Computed values

[rev-vdW-DF2] the reaction CH3C(O)CHCHCHC* + O* → CH2C(O)CHCHCHC* + OH* on Rh(211) (remark: this method missed its lab check; the barrier may be too low, as DFT didn't follow the whole path): activation barrier from reactants adsorbed at infinite separation = 1.28 eV
[rev-vdW-DF2] reaction Ni(CH2CHCH2)(Cp)* + H* → Ni(Cp)* + CH3CHCH2* on Ni(111) (remark: this method missed its lab check; the path may rise further; a much lower path may exist; only an estimate, as no saddle converged): activation barrier from reactants adsorbed at infinite separation = 1.20 eV
[rev-vdW-DF2] reaction Ru(tmm)(CO)3* + O* → Ru(CH2C(CH)CH2)(CO)3* + OH* on Ru(0001) precovered with 5.0 O per nm², 1.59 nm² cell, tmm: trimethylenemethane (remark: this method missed its lab check on clean surfaces' barriers): activation barrier from reactants adsorbed at infinite separation = 1.40 eV
[optB88-vdW//rev-vdW-DF2] the reaction MoCp(CO)2(NO)* + O* → Mo(CO)2(NO)* + cyclo[CH(O)CHCHCHCH]* on Mo(111) (remark: the same calculation in rev-vdW-DF2 missed its lab check; only an estimate, as no saddle converged): activation barrier from reactants adsorbed at infinite separation = 2.30 eV
[rev-vdW-DF2] formation of TiF* and HF* from TiF2* and H* on the Si-terminated (021) surface of C49-TiSi2 (lattice constants a < c < b) (remark: this method missed its lab check; the surface itself rearranges; the saddle is only one stage's, and another may be higher; DFT didn't follow the whole path): activation barrier from reactants adsorbed at infinite separation = 1.74 eV
[optB88-vdW//rev-vdW-DF2] AlI(ad) + H(ad) → Al(ad) + HI(ad) on Al/Rh-terminated RhAl(110) (remark: the same calculation in rev-vdW-DF2 missed its lab check; probably too high; only an estimate, as no saddle converged): activation barrier from reactants adsorbed at infinite separation = 2.35 eV
[r²SCAN+rVV10//rev-vdW-DF2] reaction of adsorbed Si2H6 with adsorbed Br to give adsorbed SiH3SiH2 and HBr on the Si-terminated hexagonal MoSi2(10-11) surface (remark: the same calculation in rev-vdW-DF2 missed its lab check; the surface itself rearranges): activation barrier from reactants adsorbed at infinite separation = 1.69 eV
[RPBE//rev-vdW-DF2] surface reaction CH2CH* + O* ⟶ CH2C* + OH* on the Ir(111) slab: activation barrier from reactants adsorbed at infinite separation = 1.27 eV
[optB88-vdW//rev-vdW-DF2] reaction TiBr4* + AlCl3* → AlBrCl3* + TiBr3* on the Al-terminated Al3Ti(110) surface (remark: the same calculation in rev-vdW-DF2 missed its lab check; the program warned about an electronic state; close to its periodic image, so may depend on the cell's size): activation barrier from reactants adsorbed at infinite separation = 1.00 eV
[RPBE//rev-vdW-DF2] the reaction Ta(CH3)2* + H* → Ta(CH3)* + CH4* on Al-terminated Al3Ta(110) (remark: a lower minimum lies just before the saddle): activation barrier from reactants adsorbed at infinite separation = 0.70 eV
[rev-vdW-DF2] reaction AlH2* + CuI* → AlH2I* + Cu* on Cu(111) (remark: this method missed its lab check; close to its periodic image, so may depend on the cell's size; a lower minimum lies just before the saddle; the top lies below the separated reactants or products): activation barrier from reactants adsorbed at infinite separation = -0.08 eV
[r²SCAN+rVV10//rev-vdW-DF2] surface reaction TiF2* + H* ⟶ TiF* + HF* on the N/Ti-terminated TiN(100) slab (remark: the same calculation in rev-vdW-DF2 missed its lab check; freeing the products takes more than this barrier; a reactant or product has no intact minimum): activation barrier from reactants adsorbed at infinite separation = 2.84 eV
[RPBE//rev-vdW-DF2] the reaction Si2H6* + I* → SiH3SiH2* + HI* on Si-terminated ZrSi2(021) (axes c < a < b) (remark: a pose with a barely broken bond is lower; the path may rise further; only an estimate, as no saddle converged): activation barrier from reactants adsorbed at infinite separation = 0.91 eV
[optB88-vdW//rev-vdW-DF2] surface reaction CH3NC(CH3)NCH2* + O* ⟶ CH3NC(CH3)NCH* + OH* on the Co(0001) slab (remark: the same calculation in rev-vdW-DF2 missed its lab check): activation barrier from reactants adsorbed at infinite separation = 1.06 eV
[rev-vdW-DF2] the reaction MoCl4* + H* → MoCl3* + HCl* on Si-terminated Mo3Si(110) (remark: this method missed its lab check; the saddle is only one stage's, and another may be higher; DFT didn't follow the whole path): activation barrier from reactants adsorbed at infinite separation = 0.93 eV
[r²SCAN+rVV10//rev-vdW-DF2] the reaction MoO2Cl2* + H* → MoO2Cl* + HCl* on Mo/N-terminated β-Mo2N(001) (remark: the same calculation in rev-vdW-DF2 missed its lab check; probably too high; only an estimate, as no saddle converged): activation barrier from reactants adsorbed at infinite separation = 2.59 eV
[optB88-vdW//rev-vdW-DF2] reaction Ti(CH3)Cl3* + Al* → Ti(CH3)Cl2* + AlCl* on Al-terminated γ-TiAl(110) (remark: the same calculation in rev-vdW-DF2 missed its lab check): activation barrier from reactants adsorbed at infinite separation = 0.24 eV